DFT results

When a free-standing (010) film of 6 cation layers cut from monoclinic (P21/c) Hf0.5Zr0.5O2 (Hf and Zr in alternate planes, at -3% biaxial strain, bare) is calculated with r2SCAN+rVV10 (remark: not checked against measurements), the mean bond length of O bound to 2 cations (at the face with the lower vacuum level) is 1.96 Å, the mean Bader charge of O bound to 2 cations (at the face with the lower vacuum level) is -1.23 e, the mean bond length of O bound to 4 cations (at the face with the lower vacuum level) is 2.20 Å and the mean Bader charge of O bound to 4 cations (at the face with the lower vacuum level) is -1.36 e. We ran r2SCAN+rVV10 on an unsupported 6-cation-layer (001) slab cleaved from ferroelectric o-ZrO$_2$ (Pca21) (polar axis [001], adsorbed species: OH⁻ (positive face) and H⁺ (negative face), 1 each per 27 Å²) (remark: not checked against measurements) and found that its mean bond length of O bound to 2 cations (at the polarization's positive face) is 2.00 Å, its mean Bader charge of O bound to 2 cations (at the polarization's positive face) is -1.29 e, its mean bond length of O bound to 4 cations (at the polarization's positive face) is 2.22 Å, its mean Bader charge of O bound to 4 cations (at the polarization's positive face) is -1.37 e, its mean bond length of OH bound to 2 cations (at the polarization's positive face) is 2.25 Å and its mean Bader charge of OH bound to 2 cations (at the polarization's positive face) is -0.71 e. We ran r2SCAN+rVV10 on an unsupported 6-cation-layer (010) slab cleaved from ferroelectric o-HfO$_2$ (Pca21) (polar c direction, relaxed lateral lattice parameters, as-cut area basis, both faces bare) (remark: not checked against measurements) and found that its mean bond length of O bound to 2 cations (at the surface) is 1.98 Å, its mean Bader charge of O bound to 2 cations (at the surface) is -1.23 e, its mean bond length of O bound to 4 cations (at the surface) is 2.21 Å and its mean Bader charge of O bound to 4 cations (at the surface) is -1.37 e.